## gas-phase dissociation Ir(Me-amd)2 → Ir(Me-amd) + Me-amd, Me-amd: N,N'-dimethylacetamidinato
PBE0-D3(BJ)//ωB97X-D3(BJ) results
remark: not checked against measurements
0 K bond dissociation energy: 5.03 eV

## pair of neutral F atoms in vacuum, lowest-energy electronic solution found, head-on encounter, energy as ECM
scalar-relativistic r²SCAN results
remark: not checked against measurements
minimum internuclear distance at a collision energy of 1 eV: 1.119 angstrom
minimum internuclear distance at a collision energy of 3 eV: 1.057 angstrom
minimum internuclear distance at a collision energy of 10 eV: 0.939 angstrom
minimum internuclear distance at a collision energy of 30 eV: 0.793 angstrom
minimum internuclear distance at a collision energy of 100 eV: 0.614 angstrom
minimum internuclear distance at a collision energy of 300 eV: 0.4476 angstrom

## CH3CH* → CH3* + CH* on Si-terminated CoSi2(111)
optB88-vdW//rev-vdW-DF2 results
remark: not checked against measurements
ΔE of reaction with adsorbates at infinite separation: 0.66 eV

## rutile-type TiO2 with 1 Nd on the Ti sublattice and 1 F on the O sublattice per 8-formula-unit cell, lowest-energy config. found, stress = 0, SG P1, ideal rutile axes, a ≤ b
DFT (LDA) results
remark: the same calculation in PBEsol on the r2SCAN+rVV10 structure missed its lab check; the rutile cell is partly reconstructed
aa component of the electronic dielectric tensor: 5.61
optical dielectric constant along the b axis: 5.56
cc component of the high-frequency dielectric tensor ε∞: 6.38